With PET-OMAD-S (machine-learned potential), we obtain for a tetragonal HfZrC$_{2}$(100) slab (P4/nmm) (8.2 Å thick film) a surface energy of 3.57 J/m².
With GGA-PBEsol, we obtain for a (10$\bar{1}$0) thin film of GaN (around 8 angstroms thick, outermost gallium swapped out for indium) an electron affinity of 4.52 eV.
With GGA-PBE, we obtain for monoclinic ZnSr2B2O6 (C2/m) a theoretical band gap of 3.67 eV.
With GGA-PBEsol, we obtain for substitutional Pb on the In site in InN (25% Pb doping) (remark: doubtful) a net spin moment of the cell of 0.084 μB and a largest spin moment on one atom of 0.034 μB.
Calculations on a neutral Si antisite on the Ru site in B20 RuSi (32-atom simulation cell, Si-rich chemical potentials) with PET-OMat-S+D3(BJ) (machine-learned potential) yield a formation energy of 0.10 eV.
With BLYP, we obtain for monoclinic Ta$_{2}$WMoN$_{4}$ (Cm) a density of states within about 0.2 eV of the Fermi level of 0.659 states/eV per atom.
With SevenNet-0 (machine-learned potential), we obtain for Al3InBP5 (Cm) a bulk modulus of 89 GPa.
Calculations on TiN (I4/mmm) (under +3% of biaxial strain in the (001) plane) with GGA-PBE yield a lattice constant a of 3.093 Å and a lattice constant c of 4.199 Å.
With DFT-LDA, we obtain for a neutral Ge antisite on the Si site (site 1 of 2) in orthorhombic GeSi$_{3}$O$_{8}$ (Cmmm) (supercell of 48 atoms) a theoretical widest gap near the Fermi level of 3.471 eV and a theoretical gap between filled and empty levels of 3.471 eV.
With PBE+D4, we obtain for a neutral Se interstitial in t-Se (27-atom simulation cell, with respect to the elemental phases) a formation energy of 2.49 eV.
With GGA-PBEsol, we obtain for a tetragonal Fe$_{2}$RhCo(110) slab (P4/mmm) (6.1 Å thick film) a magnetic moment of 2.16 μB per atom.
With rev-vdW-DF2, we obtain for a 2D slab of Mo3ReS5Te3 (#8) (2 layers) (remark: doubtful) a work function of 4.86 eV.
With GGA-PBE, we obtain for the (11-20) surface of ferroelectric LiNbO3 (R3c) (7.7 Å film) (remark: doubtful: it includes the strain energy of another functional's geometry) a surface energy of 1.03 J/m².
Calculations on a rhombohedral InGa$_{3}$Sb$_{4}$(11$\bar{2}$0) slab (R3m) (11.2 Å thick film) with r²SCAN (remark: doubtful: it includes the strain energy of another functional's geometry) yield a surface energy of 0.48 J/m².
Calculations on an orthorhombic SnGeO$_{4}$(010) slab (Cmmm) (13.1 Å thick film) with HSE06@PBE yield a theoretical smallest direct gap of 2.591 eV.
With GGA-PBE, we obtain for rhombohedral VNbC$_{2}$ (R$\bar{3}$m) a volume of 10.2 Å³ per atom.
With PW91, we obtain for substitutional Hf on the Zr site (next to 6 Ge and 4 Si) in monoclinic ZrTiSi$_{2}$Ge$_{2}$ (P2) (1 in every 4 substituted) a density of states within about 0.4 eV of the Fermi level of 0.345 states/eV per atom.
Calculations on the (11-20) surface of HfTiCo2Sb2 (R3m) (4.2 Å film) with HSE (remark: doubtful: the step to a band edge, which was taken from another method's bands, may not hold here) yield an ionization energy of 4.39 eV.
With mBJ, we obtain for a neutral P antisite on the Cd site in monoclinic Cd$_{2}$AsP$_{3}$ (C2) (supercell of 24 atoms) a theoretical widest gap near the Fermi level of 0.574 eV and a theoretical gap between filled and empty levels of 0.000 eV.
Calculations on TiPt3SSe7 (Pm) with r2SCAN+rVV10 yield a density of states within about 0.4 eV of the Fermi level of 0.170 states/eV per atom.
Calculations on a tetragonal KNi$_{2}$Se$_{2}$(101) slab (I4/mmm) (7.4 Å thick film) with DFT-LDA (remark: doubtful: it includes the strain energy of another functional's geometry) yield a surface energy of 0.63 J/m².
Calculations on a neutral Pt vacancy (site 1 of 3) in Zr2Pt3S3Se7 (P3m1) (45-atom cell) with r2SCAN+D3(BJ) yield a density of states within about 0.4 eV of the Fermi level of 0.312 states/eV per atom.
Calculations on a trigonal GaBP$_{2}$(11$\bar{2}$0) slab (P3m1) (7.1 Å thick film) with WC yield an electron affinity of 4.20 eV.
Calculations on monoclinic LaYAg$_{2}$W$_{4}$O$_{16}$ (C2) with vdW-DF-cx yield a volume of 13.2 Å³ per atom.